DFT results

Task: estimate the DD-r2SCANH result for ordered Mg0.125Zn0.875O [P3m1].
Answer: calculated direct gap Eg,dir 3.813 eV

Q: What does HSE06 give for CdSiAs2 (cadmium silicon arsenide) [I-42d] (at the lattice parameters of ZnSiAs2)?
A: The calculated direct gap Eg,dir is 1.924 eV.
Experimentally, unstrained CdSiAs2 (chalcopyrite, I-42d) has a band gap of 1.55 eV.

Task: estimate the vdW-DF-cx result for BaSeO4 (barium selenate) [I41/amd].
Answer: calculated direct gap Eg,dir 4.054 eV

Q: What does optB88-vdW give for Al2Te5 [Cmc21] ((001) biaxial strain, ε = -1%)?
A: The calculated direct gap Eg,dir is 1.306 eV.

Task: estimate the HSE12s result for Cl [P21/c] (at 4.5 GPa).
Answer: calculated direct gap Eg,dir 3.685 eV

Task: estimate the HSE06+D3(BJ) result for β-SeO2 [Pmc21] (+1.6% biaxial strain in the (001) plane).
Answer: calculated direct gap Eg,dir 5.405 eV, strain energy 2.116 meV/atom and average in-plane normal stress (+ tensile, − compressive) 1.466 GPa

Q: What does evGW0@PBEsol give for BeCd3Se4 [I-42m]?
A: The calculated direct gap Eg,dir is 1.896 eV.

Q: What does HISS give for Rb2ZrClI3Br2 [Cm]?
A: The calculated direct gap Eg,dir is 3.383 eV.